HfZrO4 (space group Pc), F on O's site next to Y on Zr's site, an ordered alloy, in its lowest form at each charge by DD-r2SCAN (remark: not checked against measurements) => relaxation volume in charge state -2 with the Fermi level at the valence band maximum 10.4 Å^3, defect relaxation volume in charge state -2 at E$_F$ = E$_{CBM}$ 6.0 Å^3, formation energy shift per percent of tensile biaxial (001) strain, q = -2, at E$_F$ = E$_V$ -90 meV/%, formation energy strain slope, uniaxial tension ∥ [100], q = -2, E$_F$ − E$_{VBM}$ = 0 14 meV/%
GaN, substitutional Zn impurity at the Ga site neighboring a substitutional S impurity at the N site, ground-state configuration in each charge state by HSE (remark: not checked against measurements) => V$_{rel}$ (q = 0) 13.3 Å^3, strain derivative of the formation energy in charge state 0 under tensile biaxial strain in the (001) plane -241 meV/%, strain sensitivity of the defect formation energy under [100] uniaxial tensile stress, signed minimum over orientations (q = 0) -87 meV/%, dE_f/dε for uniaxial stress ∥ [100] (ε > 0 in tension, q = 0, max. over orientations) -79 meV/%
m-HfO$_2$, substitutional Ta impurity at the Hf site neighboring a substitutional La impurity at the Hf site, ground-state configuration in each charge state by DD-r2SCAN (remark: not checked against measurements) => relaxation volume in charge state +1 with the Fermi level at the valence band maximum 9.8 Å^3, defect relaxation volume in charge state +1 at E$_F$ = E$_{CBM}$ 11.0 Å^3
alpha-quartz SiO$_2$, interstitial Li neighboring a substitutional Mg impurity at the Si site, ground-state configuration in each charge state by HSE (remark: not checked against measurements) => V$_{rel}$ (q = 0) 25.7 Å^3
Ta (space group Im-3m), P on Ta's site by r²SCAN (remark: the same calculation in PBEsol missed its lab check) => defect relaxation volume -5.8 Å^3, biaxial strain coefficient of the formation energy, (110) plane, tensile strain positive 70 meV/%, ∂E$_{form}$/∂ε for [100] uniaxial loading with free lateral relaxation, tensile strain positive 18 meV/%
Si$_2$N$_2$O (space group No. 36), substitutional P impurity at the Si site neighboring a substitutional Al impurity at the Si site, ground-state configuration in each charge state by DD-r2SCAN (remark: the pair may not be bound; not checked against measurements) => relaxation volume in charge state -2 with the Fermi level at the valence band maximum 16.5 Å^3, defect relaxation volume in charge state -2 at E$_F$ = E$_{CBM}$ -3.8 Å^3, formation energy shift per percent of tensile biaxial (001) strain, q = -2, at E$_F$ = E$_V$ -306 meV/%, formation energy strain slope, uniaxial tension ∥ [100], q = -2, E$_F$ − E$_{VBM}$ = 0 -92 meV/%
rutile GeO2 (space group P42/mnm), Sb on Ge's site next to a vacancy of O, in its lowest form at each charge by DD-r2SCAN (remark: not checked against measurements) => relaxation volume in charge state +1 with the Fermi level at the valence band maximum 6.6 Å^3, defect relaxation volume in charge state +1 at E$_F$ = E$_{CBM}$ 15.0 Å^3, formation energy shift per percent of tensile biaxial (001) strain, q = +1, at E$_F$ = E$_V$ -182 meV/%, formation energy strain slope, uniaxial tension ∥ [100], q = +1, E$_F$ − E$_{VBM}$ = 0 -48 meV/%
Rh (space group No. 225), vacancy-assisted Ti migration, occupying the Rh lattice site, associated with a missing Rh atom by r²SCAN => transition-state relaxation volume -0.8 Å^3, nearest titanium-rhodium distance at the transition state 2.60 Å
HfSiO$_4$ (space group No. 141), substitutional Y impurity at the Hf site neighboring a substitutional N impurity at the O site, ground-state configuration in each charge state by DD-r2SCAN (remark: not checked against measurements) => V$_{rel}$ (q = 0) 11.4 Å^3
hexagonal La$_2$O$_3$, interstitial Br, ground-state configuration along the migration path by GGA-PBEsol (remark: not checked against measurements) => relaxation volume in charge state +1 with the Fermi level at the valence band maximum 36.2 Å^3, defect relaxation volume in charge state +1 at E$_F$ = E$_{CBM}$ 36.5 Å^3
MgO, substitutional vanadium impurity at the Mg site, ground-state configuration in each charge state by HSE (remark: not checked against measurements) => relaxation volume in charge state +2 with the Fermi level at the valence band maximum 1.7 Å^3, defect relaxation volume in charge state +2 at E$_F$ = E$_{CBM}$ 22.3 Å^3
cubic Y2O3 (space group Ia-3), interstitial Cl, in the lowest form on its migration path by HSE (remark: a rival form or path lies close; not checked against measurements) => relaxation volume in charge state +1 with the Fermi level at the valence band maximum 19.6 Å^3, defect relaxation volume in charge state +1 at E$_F$ = E$_{CBM}$ 24.2 Å^3
MoN (space group No. 62), interstitial S, ground-state site, kick-out geometry with S on the N site, S neighbors: 6 Mo and 7 N, matrix N shifted off-lattice by r²SCAN (remark: rough, from a coarse k-mesh) => defect relaxation volume 18.9 Å^3
C (space group Fd-3m), N on C's site next to S on C's site, in its lowest form at each charge by DD-r2SCAN => relaxation volume in charge state +2 with the Fermi level at the valence band maximum 8.7 Å^3, defect relaxation volume in charge state +2 at E$_F$ = E$_{CBM}$ 10.5 Å^3, formation energy shift per percent of tensile biaxial (001) strain, q = +2, at E$_F$ = E$_V$ -458 meV/%, lowest slope of formation energy vs. tensile strain among defect orientations, uniaxial stress along [110], charge +2, Fermi level at the valence band maximum -288 meV/%, formation energy change per unit tensile strain under [110] uniaxial stress, highest value over orientations, q = +2, E$_F$ at the valence band maximum -165 meV/%
VSi$_2$ (space group No. 180), Br bound to the V vacancy, 4 V and 8 Si neighbouring Br, after migration of one Si from its own sublattice to that of V by r²SCAN (remark: rough, from a coarse k-mesh) => defect relaxation volume 12.4 Å^3
cubic BAs, substitutional Ge impurity at the B site, ground-state configuration in each charge state by r²SCAN (remark: not checked against measurements) => V$_{rel}$ (q = 0) 15.7 Å^3, strain derivative of the formation energy in charge state 0 under tensile biaxial strain in the (001) plane -213 meV/%, ∂E$_{form}$/∂ε for [110] uniaxial loading with free lateral relaxation, tensile strain positive, charge 0 -105 meV/%
CoSi$_2$ (space group No. 225), O bound to the Si vacancy, O adjacent to 1 Si and 2 Co by r²SCAN (remark: rough, from a coarse k-mesh) => defect relaxation volume 2.8 Å^3
wurtzite AlN (space group P63mc), Zr on Al's site next to interstitial N, in its lowest form at each charge by DD-r2SCAN (remark: not checked against measurements) => relaxation volume in charge state -2 with the Fermi level at the valence band maximum 17.8 Å^3, defect relaxation volume in charge state -2 at E$_F$ = E$_{CBM}$ 3.8 Å^3, formation energy shift per percent of tensile biaxial (001) strain, q = -2, at E$_F$ = E$_V$ -705 meV/%, lowest slope of formation energy vs. tensile strain among defect orientations, uniaxial stress along [100], charge -2, Fermi level at the valence band maximum -279 meV/%, formation energy change per unit tensile strain under [100] uniaxial stress, highest value over orientations, q = -2, E$_F$ at the valence band maximum -196 meV/%
beta-Ga$_2$O$_3$ (space group No. 12), substitutional Ge impurity at the Ga site neighboring a substitutional C impurity at the O site, ground-state configuration in each charge state by DD-r2SCAN (remark: not checked against measurements) => V$_{rel}$ (q = 0) 3.6 Å^3
Ni (space group Fm-3m), Zn on Ni's site next to a vacancy of Ni, in the lowest form on its migration path by RPBE (remark: this method missed its lab check) => defect relaxation volume -1.5 Å^3
Si, substitutional Te neighboring substitutional Sn, ground-state configuration in each charge state by r²SCAN => V$_{rel}$ (q = 0) 21.8 Å^3, strain derivative of the formation energy in charge state 0 under tensile biaxial strain in the (001) plane -167 meV/%, strain sensitivity of the defect formation energy under [110] uniaxial tensile stress, signed minimum over orientations (q = 0) -103 meV/%, dE_f/dε for uniaxial stress ∥ [110] (ε > 0 in tension, q = 0, max. over orientations) -54 meV/%
InP, substitutional Co impurity at the In site, ground-state configuration in each charge state by r²SCAN => relaxation volume in charge state -1 with the Fermi level at the valence band maximum -17.9 Å^3, defect relaxation volume in charge state -1 at E$_F$ = E$_{CBM}$ -31.6 Å^3, formation energy shift per percent of tensile biaxial (001) strain, q = -1, at E$_F$ = E$_V$ 69 meV/%, formation energy strain slope, uniaxial tension ∥ [110], q = -1, E$_F$ − E$_{VBM}$ = 0 35 meV/%
θ-Al$_2$O$_3$, substitutional Si impurity at the Al site neighboring a substitutional Si impurity at the Al site, ground-state configuration in each charge state by DD-r2SCAN (remark: not checked against measurements) => relaxation volume in charge state -2 with the Fermi level at the valence band maximum 15.1 Å^3, defect relaxation volume in charge state -2 at E$_F$ = E$_{CBM}$ 0.6 Å^3, formation energy shift per percent of tensile biaxial (001) strain, q = -2, at E$_F$ = E$_V$ -177 meV/%, formation energy strain slope, uniaxial tension ∥ [100], q = -2, E$_F$ − E$_{VBM}$ = 0 -66 meV/%
rhombohedral perovskite AlLaO$_3$, interstitial Ca, ground-state configuration along the migration path by GGA-PBEsol (remark: rough, as the host's stress is far from linear; a rival form or path lies close; not checked against measurements) => relaxation volume in charge state +2 with the Fermi level at the valence band maximum 24.5 Å^3, defect relaxation volume in charge state +2 at E$_F$ = E$_{CBM}$ 22.1 Å^3
CuAu-I ordered GaInAs$_2$ (space group No. 115), substitutional Nb impurity at the Ga site, ordered alloy, lowest-energy configuration for each charge state by r²SCAN (remark: not checked against measurements) => relaxation volume in charge state +1 with the Fermi level at the valence band maximum 8.8 Å^3, defect relaxation volume in charge state +1 at E$_F$ = E$_{CBM}$ 24.2 Å^3, formation energy shift per percent of tensile biaxial (001) strain, q = +1, at E$_F$ = E$_V$ -88 meV/%, change in formation energy per unit tensile strain under uniaxial stress along [100] of the tetragonal cell, charge state +1, Fermi level at the valence band maximum -43 meV/%
Ge, interstitial vanadium, ground-state configuration in each charge state by DD-r2SCAN => relaxation volume in charge state +1 with the Fermi level at the valence band maximum 12.4 Å^3, defect relaxation volume in charge state +1 at E$_F$ = E$_{CBM}$ 20.2 Å^3, biaxial strain coefficient of the defect formation energy ((001) plane, tensile positive), lowest value over all orientations, charge state +1, Fermi energy at the valence-band edge -89 meV/%, largest (most positive) strain derivative of the formation energy among defect orientations, (001) biaxial tension, charge state +1, Fermi level at the valence band maximum -67 meV/%, lowest slope of formation energy vs. tensile strain among defect orientations, uniaxial stress along [110], charge +1, Fermi level at the valence band maximum -44 meV/%, formation energy change per unit tensile strain under [110] uniaxial stress, highest value over orientations, q = +1, E$_F$ at the valence band maximum -33 meV/%
4H-SiC (space group P63mc), Be on Si's site next to Mg on Si's site, in its lowest form at each charge by r²SCAN (remark: the spin is unsure; not checked against measurements) => relaxation volume in charge state -1 with the Fermi level at the valence band maximum 5.8 Å^3, defect relaxation volume in charge state -1 at E$_F$ = E$_{CBM}$ 5.4 Å^3, formation energy shift per percent of tensile biaxial (001) strain, q = -1, at E$_F$ = E$_V$ -29 meV/%, lowest slope of formation energy vs. tensile strain among defect orientations, uniaxial stress along [100], charge -1, Fermi level at the valence band maximum -57 meV/%, formation energy change per unit tensile strain under [100] uniaxial stress, highest value over orientations, q = -1, E$_F$ at the valence band maximum 54 meV/%
zircon (ZrSiO$_4$), interstitial Mo, ground-state configuration along the migration path by r²SCAN (remark: not checked against measurements) => relaxation volume in charge state +2 with the Fermi level at the valence band maximum 13.1 Å^3, defect relaxation volume in charge state +2 at E$_F$ = E$_{CBM}$ 21.9 Å^3
AlRh (space group No. 221), P bound to the Al vacancy, P adjacent to 8 Rh and 6 Al by r²SCAN (remark: rough, from a coarse k-mesh) => defect relaxation volume -0.5 Å^3
alpha-BeO, interstitial B, ground-state configuration along the migration path by GGA-PBEsol (remark: depends on the cell's size; not checked against measurements) => relaxation volume in charge state +3 with the Fermi level at the valence band maximum 6.3 Å^3, defect relaxation volume in charge state +3 at E$_F$ = E$_{CBM}$ 29.4 Å^3
monoclinic ZrO$_2$ (space group No. 14), substitutional Sr impurity at the Zr site neighboring a substitutional Al impurity at the Zr site, ground-state configuration in each charge state by HSE (remark: not checked against measurements) => relaxation volume in charge state -3 with the Fermi level at the valence band maximum 8.7 Å^3, defect relaxation volume in charge state -3 at E$_F$ = E$_{CBM}$ 10.4 Å^3, formation energy shift per percent of tensile biaxial (001) strain, q = -3, at E$_F$ = E$_V$ -204 meV/%, formation energy strain slope, uniaxial tension ∥ [100], q = -3, E$_F$ − E$_{VBM}$ = 0 -166 meV/%
Pt (space group No. 225), P bound to a monovacancy, P coordinated by 8 Pt by r²SCAN (remark: run without spin, though r2SCAN would give the crystal moments; rough, from a coarse k-mesh) => defect relaxation volume 1.8 Å^3